Computed values

[DFT (LDA)] MgZnCuInS4 (I-4), +4.5% shear strain between [001] and [110]: energy relative to the unstrained cell = 5.049 meV/atom, shear stress = 1.753 GPa
[DFT-r2SCAN] GeSi3 (P2/m), biaxially strained by -0.5% in the (010) plane: energy relative to the unstrained cell = 0.702 meV/atom, mean in-plane stress, positive in tension = -1.090 GPa
[PET-MAD-S 1.6+D3(BJ) (machine-learned potential)] GaAlN2 (P4/mmm), +3% strain along the [100] axis, no transverse cell relaxation: energy relative to the unstrained cell = 13.32 meV/atom, uniaxial stress, positive in tension = 15.85 GPa
[DFT-r2SCAN] MgZn5S2Se4 (Cm), -1.5% strain along the [001] axis, no transverse cell relaxation: energy relative to the unstrained cell = 1.969 meV/atom, uniaxial stress, positive in tension = -1.912 GPa
[PBEsol+D3(BJ)] orthorhombic HgO, biaxially strained by -1% in the (001) plane (remark: doubtful: it relaxed to a cell whose proportions differ from the given one's by over 8%): energy relative to the unstrained cell = 0.822 meV/atom, mean in-plane stress, positive in tension = -0.916 GPa
[DFT-r2SCAN] AgGaTe2 (I-42d), +2.4% shear strain between [100] and [001]: energy relative to the unstrained cell = 1.337 meV/atom, shear stress = 0.586 GPa
[SevenNet-l3i5 (machine-learned potential)] Cs2OsO2F4 (C2/m), -2.4% strain applied along the [001] axis: energy relative to the unstrained cell = 0.621 meV/atom, uniaxial stress, positive in tension = -0.426 GPa
[DFT-PBEsol] ZrO2 (P42/nmc), +2% uniaxial strain along [001]: energy relative to the unstrained cell = 3.768 meV/atom, uniaxial stress, positive in tension = 5.293 GPa